Simulation summary

crystal & symmetry & system & measured & theory & remark & result \\
\hline
AlInN$_{4}$Sc$_{2}$ & Pmmm & pressure: 20 GPa & - & HSE06 & - & calculated direct band gap 1.910 eV \\
Li2MgMnPd4 & R-3m & -1.2% biaxial strain in the (0001) plane & - & PBEsol & - & net spin moment 0.56 Bohr magnetons per atom \\
BiS$_{4}$V & P$\bar{6}$m2 & [1$\bar{1}$00] axis strained by +2.4%, remaining dimensions unchanged & - & PBE+D3(BJ) & - & net spin moment 0.14 Bohr magnetons per atom \\
BiCaScSe$_{2}$Te$_{2}$ & P2/m & using the CaYScTe$_{2}$Se$_{2}$ cell parameters & - & optB88-vdW & doubtful & electron effective mass 0.46 mₑ \\
AlInO$_{7}$Zn$_{4}$ & P6$_{3}$/mmc & - & - & PBE & without LO-TO splitting & maximum zone-center phonon frequency (no LO-TO splitting) 698 cm-1 \\
melilite-type MnO$_{7}$Si$_{2}$Sr$_{2}$ & - & - & - & PBE+U & - & formation enthalpy -3.21 eV per atom \\
As$_{2}$HKO$_{6}$ & P2$_{1}$/c & (100) in-plane biaxial strain of +2.4% & - & HSE06@PBE & - & calculated direct band gap 4.466 eV \\
2H-tungsten ditelluride & - & - & WTe2 (Pmn21): Young's modulus = 149.1 GPa (monolayer) & r2SCAN+rVV10 & - & Hill-averaged shear modulus G$_{H}$ 32.47 GPa; Young's modulus E in the Hill approximation 76.83 GPa; c$_{11}$ 139.4 GPa; c$_{12}$ 27.09 GPa; c$_{13}$ 11.16 GPa \\